DFT results

| compound | space group | case | theory | remark | result |
|---|---|---|---|---|---|
| interstitial C at the coincidence interface of C54 TiSi2(001) with Si-terminated 3C-SiC(111) | - | most stable site, one solute atom per 0.59 nm², matched at 3:7 surface cells, rotated by 10.7°, SiC strained by 1.6% and 1%, with a the shortest axis and c the longest | DFT (r2SCAN) | an idealized interface, with no sites tried inside the SiC | shortest C-Si distance from the solute 1.77 Å; shortest C-Ti distance from the solute 2.10 Å; Bader charge of the C solute -2.69 e; V_Voronoi of the C solute 10.4 Å^3 |
| CH3NH adsorbed on RhAl(110) exposing both Al and Rh atoms | - | - | optB88-vdW//rev-vdW-DF2 | the same calculation in rev-vdW-DF2 missed its lab check | energy of formation from CH4(g), NH3(g) and H2(g) 0.34 eV |
| rutile TiO2 supercell (16 formula units) containing 1 oxygen vacancy and 2 Al substituting for Ti | - | lowest arrangement found, (110) film at 0% biaxial strain, space group Fmm2, the ideal rutile cell's axes a ≤ b, single domain at 0 K and fixed strain | r2SCAN+rVV10 with PBEsol's Born charges and ε∞ | this method missed its lab check; functionals disagree on whether it's polar; for one orientation of the dopants; the cell is polar, so this may be a frozen ferroelectric's response; undoped rutile TiO2 comes out much too soft | min. principal dielectric constant (static) 63.2; intermediate principal component of the diagonalized static dielectric tensor 128; largest principal component of the total (electronic + ionic) static dielectric tensor 930 |
| bare Cu(111) | - | Cl atom (in CCl2; bonded to C, and to Cu of the surface; one of 2 alike) of reacted CCl4 (split into CCl2 (on Cu) and 2 × Cl (on Cu)), coverage 1.14 per nm² | r2SCAN on r2SCAN+rVV10 geometries | other products may be lower | net Bader charge of the chlorine atom in the ground state -0.20 e; net Bader charge of the core-ionized chlorine atom, core-hole charge included 0.11 e; ΔN_Bader of the adsorbate (core-hole state minus ground state, overestimates charge transfer) 0.84 |
| bare C54-TiSi2(001) | - | tricarbonyl(trimethylenemethane)ruthenium adsorbed on a full inhibitor layer of aniline (bound by aniline → C6H6N* + H*; 4.5 per nm²), 1.57 nm² cell, gas at 10 Pa | transition-state theory on optB88-vdW//r2SCAN+rVV10 | not checked against measurements; the slab has a lower form; with estimated vibrations | log10(equilibrium coverage) of the molecularly adsorbed species at 250 °C, as a fraction of sites and with reactions neglected -9.4 |
| Pca2₁ HfO2 with 12.5% Sc on cation sites and 6.25% F on anion sites | - | stress-free, one quasi-random Hf28Sc4O60F4 cell | DFT (LDA) | not checked against measurements | isotropic aggregate bulk modulus, (KV + KR)/2 228 GPa; Hill shear modulus, GH 113 GPa |
| GeSi3 | P-4m2 | Nb on Si's site, an ordered alloy, on the 2g site with 2 Si + 2 Ge neighbours at a mean 2.38 Å | hybrid DFT (HSE06) | less sure for a partly filled d or f shell; a charge may not be stable; this method missed its lab check | transition level ε(+/0) measured from the VBM 0.37 eV; transition level ε(+/0) measured down from the CBM 0.55 eV; transition level ε(0/-) measured from the VBM 0.57 eV; transition level ε(0/-) measured down from the CBM 0.36 eV |
| polar orthorhombic (Pca21) Hf0.5Zr0.5O2 with Ba on 3.12% of the cation sites and compensating vacancies on 1.56% of the O sites | - | (001) film at +3% biaxial strain, one quasi-random Zr16Hf15BaO63 cell | HSE06 on r2SCAN+rVV10 geometries | not checked against measurements | calculated Eg (counting any defect levels) 5.11 eV |
| amorphous InGaZnO4 | - | 15 O atoms (those within 4 Å of the defect) at an O vacancy holding one H (charge -1; as H on metal; the missing O was bonded to 2 In and 1 Zn; nearest metals In at 2.0 Å, In at 2.1 Å, Zn at 2.4 Å, Ga at 2.8 Å and Ga at 2.9 Å) | DFT (r2SCAN) | not checked against measurements; a learned potential made the glass; metals trap two of the electrons, and in HSE06 such forms are almost never as stable as charge +1; without the cell's charged background, about 0.2 eV higher per unit of positive charge | mean initial-state O 1s core-level shift (CLS) in binding energy vs. the same atoms without the defect 0.04 eV |
| an isolated pair of neutral Mg and Te atoms | - | lowest electronic state found, the interaction energy over the bare nuclei's repulsion | scalar-relativistic r2SCAN | not checked against measurements | screening function Φ(R = 2 Å) 4.49e-05; screening function Φ(R = 2.2 Å) -0.000302; screening function Φ(R = 2.4 Å) -0.000445 |
| dissociation step N2(a) → 2 N(a) over Ir(111) with an adlayer of 7.8 NH per nm² | - | 1.03 nm² cell | optB88-vdW//rev-vdW-DF2 | the same calculation in rev-vdW-DF2 missed its lab check on clean surfaces' barriers; the layer rearranges into a higher form than its reference, and a lower one may exist | forward barrier Ea,fwd, referenced to the adsorbed reactant 3.63 eV; Ea,rev (from separately adsorbed products) 1.85 eV; ETS relative to the gas-phase reactant 3.22 eV; coverage-induced shift of the transition-state energy from its clean-surface value, both relative to the gas phase 1.28 eV |
| Ge-Ge bond oxidation by HO2⁻ in water (Ge cluster model GeH2(OH)-GeH3) | - | 3 further explicit waters, etchant at 1 mol/L, one-step oxidation | r2SCAN-D4/SMD//B3LYP-D4 | this method missed its lab check; ωB97M-V's barriers for Ge and SiGe are far above those from measured etch rates | ΔG‡(25 °C, largest rise from reactants or any earlier minimum) 40.3 kJ/mol; per-bond log10 TST rate (rate in s⁻¹) for 1 M etchant at T = 25 °C 5.7 |
| wurtzite GaN with Y on 8.33% of the cation sites | - | (0001) film at +3% biaxial strain, one quasi-random Ga44Y4N48 cell | DFT (PBEsol) | not checked against measurements | a lattice parameter 3.333 Å; c 5.118 Å |
| monoclinic hafnium oxide | P21/c, no. 14 | Ru(i), net spin 2 μB at charge +4 and 1 μB at charge +3 | DD-r2SCAN | an unsure charge correction; such values missed their lab check | lattice relaxation energy in charge state +4, starting from the relaxed structure of charge state +3 0.94 eV; Huang-Rhys parameter for charge state +4, from the relaxed geometry of charge state +3 23; effective phonon energy at charge +4, +4/+3 configuration coordinate 34 meV; lattice relaxation energy in charge state +3, starting from the relaxed structure of charge state +4 1.00 eV; Huang-Rhys parameter for charge state +3, from the relaxed geometry of charge state +4 24; effective phonon energy at charge +3, +4/+3 configuration coordinate 34 meV |
| CH3C(C)CHC(C)CH3 on CN-precovered Ru(0001) (2.0 CN/nm²) | - | 1.02 nm² cell | rev-vdW-DF2 | this method missed its lab check on clean surfaces | energy of formation from CH4(g) and H2(g) 4.66 eV; change in adsorbate binding energy from the clean surface (positive = weakened, negative = strengthened) 0.03 eV |
| cleavage of chlorine from surface-bound WO2Cl, with WO2 and Cl both staying adsorbed, on tetragonal WSi2(112) terminated by silicon | - | - | harmonic transition-state theory on rev-vdW-DF2 | this method missed its lab check on barriers; the saddle has no imaginary mode on a rigid slab; the surface itself rearranges | lg(k_fwd/s⁻¹) at 200 °C 8.5; lg(k_fwd/s⁻¹) at 300 °C 9.1; lg(k_fwd/s⁻¹) at 400 °C 9.6 |
| thermally activated (plasma-free) ALD of CoSi2 on CoSi2(111) with Si termination, exposures in the order CoCl2, SiH4, H2 | - | doses: 10 Pa for 2 s then 100 Pa for 10 s then 100 Pa for 10 s, with 5 s purges | a mean-field microkinetic model on RPBE//rev-vdW-DF2 (worse than guessing on published processes) | this model missed its lab check; growth from the precursor alone may be false; some by-products' volatility is assumed; saturation is unsure, as dense layers rebuild the surface; self-limited growth, off the film's composition | net Co GPC at 200 °C 15 atoms/nm²; net Si GPC at 200 °C 20 atoms/nm² |
| a C dangling bond (backed by three Si) near the interface of SiO2 on the polar faces of 4H-SiC | - | 0.8 Å into the 4H-SiC from interface 2, the C face, (000-1), of 4H-SiC against SiO2, total charge +1, reaction: C-H + H in a bond of the channel → bare C + H2 | HISS | one path at one site in one model; an end point may not be fully relaxed; the path dips below its start; the same calculation in HSE06 missed its lab check | energy of reaction (final minus initial state) 1.90 eV |
| monoclinic zirconia | P21/c, no. 14 | Re(Zr), in its lowest form at each charge | DFT (r2SCAN) | not checked against measurements | transition level ε(+/0) measured from the VBM 2.43 eV; pressure dependence of the (+1/0) level above EV, d(ET − EV)/dP 39 meV/GPa; ∂(E_CBM − ε(+1/0))/∂P -38 meV/GPa |
| Si4O5N2 in the amorphous state | - | one He atom, at one cell's lowest site, centred 2.86 Å from the nearest atom of the undisturbed glass, closest contact He to O 2.87 Å | r2SCAN on r2SCAN+rVV10 geometries | not checked against measurements; a learned potential made the glass | solution energy (relative to the free gas, negative if bound) 0.01 eV |
| reaction Ti(N(CH3)2)CpN* → TiCpN* + N(CH3)2* on N/Ti-terminated TiN(100) | - | - | RPBE//rev-vdW-DF2 | - | forward barrier Ea,fwd, referenced to the adsorbed reactant 1.59 eV |
| β-silicon carbide | - | Au(Si), with the pure elements as reservoirs | rev-vdW-DF2 with HSE06 band edges | not checked against measurements | formation energy with the Fermi level at midgap 6.35 eV; preferred defect charge q with the electron chemical potential at mid-gap 0.00 e |
| antipolar orthorhombic (Pbca) ZrO2 with Al on 6.25% of the cation sites and compensating vacancies on 1.56% of the O sites | - | clamped to the polar phase's (001) plane at -3% biaxial strain, in its own lowest orientation, one quasi-random Zr30Al2O63 cell | DFT (r2SCAN) | not checked against measurements | minimum pseudocubic lattice parameter 4.903 Å; intermediate pseudocubic lattice parameter 5.118 Å; longest pseudocubic lattice parameter 5.285 Å |
| H3PO4 + SiF2(OH)2 → H2O + SiF2(OH)(OP(O)(OH)2) in aqueous solution | - | undissociated molecules at 1 mol/L in pure water, no explicit solvent | ωB97M-V/SMD//B3LYP-D4 | checked against only a few measurements | Gibbs free energy change for the reaction at 25 °C 21.8 kJ/mol; ΔrE (electronic) 3.2 kJ/mol |
| tungsten (110) surface with a quarter of its top-layer atoms replaced by chromium | - | - | DFT (PBEsol) | the added element's arrangement is assumed | εd − EF of surface-layer Cr -0.05 eV; εd − EF of surface-layer W 0.00 eV |
| gaseous MoF5⁺ | - | singlet, cation of: molybdenum pentafluoride | ωB97X-D3(BJ) | - | Hirshfeld charge of the molybdenum atom 1.39 e; lowest Hirshfeld partial charge on any F atom -0.10 e; highest q_Hirshfeld among the F atoms -0.06 e |
| amorphous In-Ga-Zn oxide (In:Ga:Zn = 2:2:1) | - | O atom (bonded to 1 In, 1 Ga and 1 Zn at 1.89 to 2.05 Å), defect-free, quenched sample 8 | r2SCAN with semicore states | such values missed their lab check; a learned potential made the glass | ¹⁷O C_Q 4.23 MHz |
| methylated amorphous SiO2 (a model of SiOCH), with 2.8 Si-CH3 and 1.4 OH per nm² | - | reaction O-H* + HfCp(OMe)3 → O-Hf(C5H5)(OMe)2* + MeOH (HfCp(OMe)3 = (cyclopentadienyl)trimethoxohafnium), 1.45 nm² cell, gas at 10 Pa | transition-state theory on ωB97M-V//r2SCAN+rVV10 | r2SCAN+rVV10 missed its lab check on sticking probabilities; one patch of a glass that a learned potential made; the slab may have a lower form | Arrhenius activation energy referenced to the adsorbed state at 250 °C 0.29 eV; common logarithm of the forward reaction rate coefficient (per second, from the adsorbed state) at 250 °C 10.4; base-10 logarithm of the reverse rate coefficient in s⁻¹ at 250 °C 7.7; decadic logarithm of the reaction probability per incident molecule at 250 °C -0.8 |
| gaseous CH3N(CH3)SiH2SiCl3 | - | - | ωB97X-D3(BJ) | - | permanent dipole moment 2.52 D |
| gaseous AlH(SiMe3)⁻ | - | anion of: hydrido(trimethylsilyl)aluminium | ωB97M-V//ωB97X-D3(BJ) | - | multiplicity of the most stable spin state 1 |
| bare silicon (001) surface with a 2×1 reconstruction | - | band of the Sn-H stretch of SnH3 bonded to Si (the lower in wavenumber of 2 such; one mode per cell) at the reacting site after the step SnH4(g) → SnH3* + H* (at the two atoms of one dimer (bare Si and bare Si)), 2.4 nm² cell | r2SCAN+rVV10 | not checked against measurements; this method's intensities are noisy on Si and Ge, and weak ones by twofold or more; the product may have lower forms | IR band intensity per simulation cell (electric field along the surface normal) 0.1 km/mol |
| gas-phase reaction ZnMe(NHMe) → ZnMe + NHMe | - | - | CCSD(T)//PBE0-D3(BJ) | not checked against measurements | bond dissociation enthalpy (BDE) at 298 K 332.0 kJ/mol |